## Sn2Ti3Hf (P3m1)
optB88-vdW results
density of states within about 0.4 eV of the Fermi energy: 0.904 states/eV per atom

## Cr2Sr3O8 (R-3m), uniaxial [0001] strain of +1.5%
DFT-LDA results
density of states within about 0.4 eV of the Fermi energy: 0.393 states/eV per atom
spin polarization near the Fermi level: 92.12 %
highest spin moment of any atom: 0.828 μB

## Ni5Si (Cmmm), NSP calculation
LDA (VWN) results
density of states within about 0.4 eV of the Fermi energy: 1.214 states/eV per atom

## Al6Ga2Fe (P-62m), uud spin arrangement
PBEsol+SOC results
density of states within about 0.4 eV of the Fermi energy: 0.340 states/eV per atom
highest spin moment of any atom: 0.469 μB
highest atom-resolved orbital moment mL in absolute value: 0.005 μB
relative energy ΔE (FM start = 0): -2.948 meV per Fe atom

## ZrTaMo2S8 (Pmm2), +2% biaxial strain in the (010) plane
r²SCAN+rVV10 results
density of states within about 0.4 eV of the Fermi energy: 0.493 states/eV per atom
energy difference ΔE with respect to the unstrained lattice: 11.00 meV/atom
average in-plane normal stress (+ tensile, − compressive): 4.527 GPa

## Cu3Pt6WMo2 (Cmmm), (001)-plane biaxial strain: -1%
r²SCAN+SOC results
density of states within about 0.4 eV of the Fermi energy: 0.519 states/eV per atom

## Ti5Ge3Se (P63/mcm)
r²SCAN results
density of states within about 0.4 eV of the Fermi energy: 0.545 states/eV per atom

## Cr5B3 (I4/mcm), +0.75% biaxial strain in the (001) plane
HISS results
density of states within about 0.4 eV of the Fermi energy: 0.435 states/eV per atom
energy difference ΔE with respect to the unstrained lattice: 2.105 meV/atom
average in-plane normal stress (+ tensile, − compressive): 5.200 GPa

## Mn2RhIr5Zr8 (Cm)
HSE results
density of states within about 0.4 eV of the Fermi energy: 0.528 states/eV per atom
spin polarization near the Fermi level: -3.67 %
highest spin moment of any atom: 3.952 μB

## PtSn2TaSe8 (P3m1)
r²SCAN+rVV10 results
density of states within about 0.4 eV of the Fermi energy: 0.200 states/eV per atom

## Fe2Sc2Ge3 (Cmcm)
HSE results
density of states within about 0.4 eV of the Fermi energy: 0.307 states/eV per atom
spin polarization near the Fermi level: -37.44 %
highest spin moment of any atom: 3.014 μB

## Mo2NbO8 (P-3m1), at the lattice parameters of CrMo2O8
TASK results
density of states within about 0.4 eV of the Fermi energy: 0.266 states/eV per atom